Computed values

According to HSE, a sheet of ScInSb6Se8Te4 (remark: doubtful) has a valence band maximum below the vacuum level of 5.9 eV.
According to TM, the (11-20) RbMoTeO6 surface (space group P312, #149) (10.7 Å thin film) has a valence band maximum below the vacuum level of 7.2 eV.
At the GGA-PBEsol level, a (100) film of HgZnSe2 (about 11 Å thick ({10-10} on the underlying hexagonal axes), with Te for the outermost Se) shows a valence band maximum below the vacuum level of 4.9 eV.
At the SG4 level, the (010) surface of CdSnO3 (space group P21/m) (9.8 Å film) shows a valence band maximum below the vacuum level of 5.7 eV.
At the r²SCAN level, the (010) surface of Rb2PdO2 (space group Cmc21) (16.8 Å film) shows a valence band maximum below the vacuum level of 1.8 eV.
At the BLYP+D3 level, the (10-10) CdZn2S3 surface (space group P31m, #157) (5.8 Å thin film) shows a valence band maximum below the vacuum level of 5.6 eV.
At the LDA level, a 2D slab of WTe2 shows a valence band maximum below the vacuum level of 5.0 eV.
According to GGA-PBEsol, a 2D slab of TiSn2S6 has a valence band maximum below the vacuum level of 6.7 eV.
At the LDA level, a 2D slab of LuInI6 (space group C2, #5) (number of layers: 2) shows a valence band maximum below the vacuum level of 6.6 eV.
According to mBEEF, the (100) surface of GaB2As2Sb (space group Imm2) (7.1 Å film) has a valence band maximum below the vacuum level of 5.0 eV.
At the GGA-PBEsol level, Te substituting for Br in a sheet of YFBr2 (1 in 18) shows a valence band maximum below the vacuum level of 6.4 eV.
According to HISS, the (11-20) Hg3ZnTe4 surface (space group R3m, #160) (6.8 Å thin film) has a valence band maximum below the vacuum level of 5.6 eV.
At the r2SCAN+D3(BJ) level, a sheet of Sb2SSeI2 (space group Pm) (3 layers) (remark: doubtful) shows a valence band maximum below the vacuum level of 5.5 eV.
According to r²SCAN, the (100) AgCd2GaO4 surface (space group I-42m, #121) (10.2 Å thin film) has a valence band maximum below the vacuum level of 6.7 eV.
According to LDA, a (110)-oriented slab of Cs2In2As2S (slab thickness of about 12 Å, indexed in the ordered cell, Cs atoms nearest the surface replaced with Tl) has a valence band maximum below the vacuum level of 4.9 eV.
According to r²SCAN, the (010) NbVO5 surface (space group P2_1/m, #11) (3.7 Å thin film) has a valence band maximum below the vacuum level of 7.3 eV.
At the HSE level, the (010) MgAgInSe3 surface (space group Cm, #8) (4.2 Å thin film) shows a valence band maximum below the vacuum level of 6.3 eV.
At the LDA level, the (100) CsRbH2Cl4 surface (space group I422, #97) (14.3 Å thin film) shows a valence band maximum below the vacuum level of 7.1 eV.
At the rev-vdW-DF2 level, a sheet of Ti2Sn3S4Se6 (space group Cm) (1 layer) (remark: doubtful) shows a valence band maximum below the vacuum level of 6.0 eV.
At the GGA-PBEsol level, the (010) HfZrO4 surface (space group Pc, #7) (5.0 Å thin film) shows a valence band maximum below the vacuum level of 7.3 eV.
At the LDA level, the (100) AgCuAl2Se4 surface (space group I-42m, #121) (14.0 Å thin film) shows a valence band maximum below the vacuum level of 5.7 eV.
According to GGA-PBEsol, the (110) surface of chalcopyrite CuBSe2 (space group I-42d) (5.6 Å film) has a valence band maximum below the vacuum level of 5.5 eV.
At the r²SCAN level, the (010) surface of LaNbO4 (space group P2/c) (17.0 Å film) shows a valence band maximum below the vacuum level of 7.0 eV.
According to HSE, the (100) Ba2CaS3 surface (space group Immm, #71) (6.4 Å thin film) has a valence band maximum below the vacuum level of 4.1 eV.
According to LDA+U, a (100)-oriented slab of Pb2SnS3 (slab thickness ca. 8 Å, Miller indices {110} referred to the underlying cubic lattice) has a valence band maximum below the vacuum level of 4.8 eV.
According to HSE06+D3, a 2D slab of Zr2Sn3Se10 (space group C2/m, #12) (number of layers: 2) has a valence band maximum below the vacuum level of 6.4 eV.
According to HSE, the (010) Sn2Ge3Se4Te surface (space group Cm, #8) (8.2 Å thin film) has a valence band maximum below the vacuum level of 4.9 eV.
At the MS2 level, the (11-20) PbSnPo2 surface (space group R-3m, #166) (9.2 Å thin film) shows a valence band maximum below the vacuum level of 4.4 eV.
At the mTASK level, a neutral S vacancy defect (next to 1 Hf and 2 Zr) in a sheet of HfZr2S3Se3 (supercell of 27 atoms) (remark: doubtful) shows a valence band maximum below the vacuum level of 4.3 eV.
According to HSE, the (101) Ga2Te5 surface (space group I4/m, #87) (10.3 Å thin film) has a valence band maximum below the vacuum level of 5.6 eV.
According to HSE, the (110) NaGaO2 surface (space group I-42d, #122) (7.3 Å thin film) has a valence band maximum below the vacuum level of 6.7 eV.
According to PBEsol+D3(BJ), a sheet of MgCdI4 (space group P2/m) (2 layers) has a valence band maximum below the vacuum level of 6.3 eV.